| Crystal | Case | Method | Remark | Result |
|---|---|---|---|---|
| CH4 adsorbed on Si0.5Ge0.5(100)-(2×1), with one Cl on each dimer atom | coverage 0.82 per nm², intact | r2SCAN+rVV10 | not checked against measurements; one random arrangement of the alloy | adsorption energy (negative if bound) -0.11 eV |
| In(NMe2)3 adsorbed on hydroxylated wurtzite ZnO(0001), with 5.6 bridging OH per nm² | coverage 0.92 × 10¹⁴ cm⁻², molecular state | ωB97M-V//r2SCAN+rVV10 | not checked against measurements; the slab has an unscreened polarization field; counts from the monomer, though the vapour can be largely dimers; a bond of the surface opens | adsorption energy (negative if bound) -3.87 eV |
| WCl5 adsorbed on bare MgO(100) | coverage 0.71 per nm², intact | r2SCAN+rVV10 | not checked against measurements; a bond of the surface opens | adsorption energy (negative if bound) -3.06 eV |
| HCl adsorbate on (2×1)-reconstructed diamond(100) terminated by one H per surface dimer atom | coverage 0.99 × 10¹⁴ cm⁻², molecular state | rev-vdW-DF2//r2SCAN+rVV10 | not checked against measurements | adsorption energy (negative if bound) -0.14 eV |
| imidazole adsorbed on bare W(110) | coverage 0.88 × 10¹⁴ cm⁻², molecular state | vdW-DF2 | the same calculation in r2SCAN+rVV10 missed its lab check | adsorption energy (negative if bound) -1.13 eV |
| Al(C2H5)2(EtCp) adsorbed on Al-terminated RuAl(100) | - | RPBE//rev-vdW-DF2 | the same calculation in rev-vdW-DF2 missed its lab check | adsorption energy (negative if bound) 0.10 eV; formation energy (against Al(s), CH4(g) and H2(g)) 11.34 eV |
| W(NtBu)2(NMe2)2 adsorbed on amorphous Si3N4 with 4.3 NH2 and 4.3 NH per nm² | coverage 0.43 per nm², intact | HSE06-D3//r2SCAN+rVV10 | not checked against measurements; partly dissociated, with a bond stretched by over 18%; one small patch, and a learned potential made the glass; the surface is metastable, as it has a lower form; a bond of the surface opens | adsorption energy (negative if bound) -1.55 eV |
| iPrOH adsorbed on α-quartz SiO2(0001) with 9.7 geminal silanols per nm² | coverage 0.70 × 10¹⁴ cm⁻², molecular state | ωB97M-V//r2SCAN+rVV10 | the same calculation in r2SCAN+rVV10 missed its lab check | adsorption energy (negative if bound) -0.67 eV |
| Cr(CO)6 adsorbed on the clean NiSi(010) surface, indexed in the Pnma setting with b shortest | coverage 0.89 × 10¹⁴ cm⁻², molecular state | rev-vdW-DF2 | not checked against measurements; the thin slab distorts; the surface is metastable, as it has a lower form; at best metastable, as a reacted form is lower in r2SCAN+rVV10 | adsorption energy (negative if bound) -0.82 eV |
| CF2 on GaN(0001) with 75% of top Ga sites capped by OH and 25% by H2O | coverage 0.95 × 10¹⁴ cm⁻², molecular state | RPBE-D3//r2SCAN+rVV10 | not checked against measurements; the slab has an unscreened polarization field; the surface is metastable, as it has a lower form; at best metastable, as a reacted form is lower in r2SCAN+rVV10 | adsorption energy (negative if bound) -0.26 eV |
| tricarbonyl(1,3-cyclohexadiene)ruthenium adsorbed on hydroxylated anatase TiO2(001), with 4.7 terminal OH per nm² | coverage 0.78 × 10¹⁴ cm⁻², molecular state | r2SCAN+rVV10 | not checked against measurements; the real surface's reconstruction is left out | adsorption energy (negative if bound) -0.79 eV |
| Si-terminated TiSi(210) (lattice constants b < c < a) with adsorbed Si2H6 | - | r2SCAN+rVV10//rev-vdW-DF2 | the same calculation in rev-vdW-DF2 missed its lab check; an adsorbate has partly split | adsorption energy (negative if bound) -2.00 eV; formation energy (against SiH4(g) and H2(g)) -1.87 eV |
| adsorbed MoOCl4 on amorphous HfO2 at an OH coverage of 6.7 groups per nm² | coverage 0.84 × 10¹⁴ cm⁻², molecular state | rev-vdW-DF2//r2SCAN+rVV10 | not checked against measurements; one small patch, and a learned potential made the glass; at best metastable, as a reacted form is lower in r2SCAN+rVV10; a bond of the surface opens | adsorption energy (negative if bound) -1.77 eV |
| acetylacetone (enol) adsorbed on bare α-MoO3(010) | coverage 0.77 × 10¹⁴ cm⁻², molecular state | HSE06-D3//r2SCAN+rVV10 | - | adsorption energy (negative if bound) -0.40 eV |
| SiH3N(C(CH3)(NCH(CH3)2))(CH(CH3)2)* on Co(0001) | - | rev-vdW-DF2 | this method missed its lab check; some starts fell apart, so it may be short-lived | adsorption energy (negative if bound) -0.52 eV; formation energy (against CH4(g), NH3(g), SiH4(g) and H2(g)) 5.95 eV |
| MoO2F2 adsorbed on Mo(110) | - | RPBE//rev-vdW-DF2 | the same calculation in rev-vdW-DF2 missed its lab check | adsorption energy (negative if bound) -2.51 eV; formation energy (against Mo(s), HF(g), H2O(g) and H2(g)) -3.23 eV |
| SiH4 on unpassivated TiC(100) | coverage 0.82 × 10¹⁴ cm⁻², molecular state | vdW-DF2 | the same calculation in r2SCAN+rVV10 missed its lab check; at best metastable, as a reacted form is lower in r2SCAN+rVV10 | adsorption energy (negative if bound) -0.04 eV |
| NiCp(NO) adsorbed on Ni-terminated δ-Ni2Si(100) (axes b < a < c) | - | r2SCAN+rVV10//rev-vdW-DF2 | the same calculation in rev-vdW-DF2 missed its lab check | adsorption energy (negative if bound) -3.27 eV; formation energy (against Ni(s), CH4(g), NH3(g), H2O(g) and H2(g)) 7.12 eV |
| SiMe3(NMe2) adsorbed on hydroxylated bixbyite In2O3(111), with 3.4 bridging OH per nm² | coverage 0.56 per nm², intact | r2SCAN+rVV10 | not checked against measurements | adsorption energy (negative if bound) -1.02 eV |
| N2H4/CoSi2(111) adsorption system, bare substrate with Si-Co-Si trilayer termination | coverage 0.91 × 10¹⁴ cm⁻², molecular state | rev-vdW-DF2 | not checked against measurements | adsorption energy (negative if bound) -1.28 eV |
| NbCl4 adsorbed on the Si-terminated NbSi2(10-12) surface | - | optB88-vdW//rev-vdW-DF2 | the same calculation in rev-vdW-DF2 missed its lab check | adsorption energy (negative if bound) -2.73 eV; formation energy (against Nb(s), HCl(g) and H2(g)) -5.44 eV |
| AlH(CH3)Cl(ads) on Al3Sc(111) with Al/Sc termination | - | r2SCAN+rVV10//rev-vdW-DF2 | the same calculation in rev-vdW-DF2 missed its lab check; some starts fell apart, so it may be short-lived | adsorption energy (negative if bound) -1.87 eV; formation energy (against Al(s), CH4(g), HCl(g) and H2(g)) -1.82 eV |
| TaCl5 on unpassivated InP(110) | coverage 0.68 × 10¹⁴ cm⁻², molecular state | r2SCAN+rVV10 | this method missed its lab check | adsorption energy (negative if bound) -1.81 eV |
| CH3CHCH2 adsorbed on Mo/Si-terminated tetragonal MoSi2(110) | - | r2SCAN+rVV10//rev-vdW-DF2 | the same calculation in rev-vdW-DF2 missed its lab check | adsorption energy (negative if bound) -1.41 eV; formation energy (against CH4(g) and H2(g)) 1.76 eV |